Simulation summary

With PBEsol on HSE06 geometries, we obtain for a Ga dangling bond (backed by three N) with added F (charge 0; at the interface at the Ga face (0001) of GaN; nearest its centre are F at 0.9 Å, Ga at 0.9 Å and N at 2.3 Å) in a stack of GaN/SiO₂ heterostructure formed on the polar surfaces of GaN (remark: atoms' shifts narrowly missed their lab check; one small model of the interface) an initial-state shift in the 2p binding energy of one gallium atom caused by the defect centered 3.9 Å away of 0.07 eV and an initial-state shift in the 1s binding energy of one nitrogen atom caused by the defect centered 4.0 Å away of 0.07 eV. Calculations on an O vacancy with added 2 H (charge +2; 2.4 Å into the β-Ga2O3 from the interface; nearest its centre are Ga at 1.4 Å, H at 1.5 Å and O at 1.7 Å) in a stack of Al₂O₃ (amorphous) on Ga₂O₃(-201) (β phase) with PBEsol on HSE06 geometries (remark: atoms' shifts narrowly missed their lab check; one small model of the interface; the glass has partly ordered) yield an initial-state shift in the 2p binding energy of one gallium atom caused by the defect centered 1.4 Å away of 1.12 eV, an initial-state shift in the 1s binding energy of one oxygen atom caused by the defect centered 1.7 Å away of 0.93 eV, an initial-state shift in the 1s binding energy of one oxygen atom caused by the defect centered 1.8 Å away of 0.87 eV, an initial-state shift in the 2p binding energy of one gallium atom caused by the defect centered 2.5 Å away of 0.65 eV, an initial-state shift in the 2p binding energy of one gallium atom caused by the defect centered 2.6 Å away of 0.62 eV and a defect-induced initial-state Ga 2p binding-energy shift averaged over 2 atoms 2.7 Å from the defect center of 1.17 eV.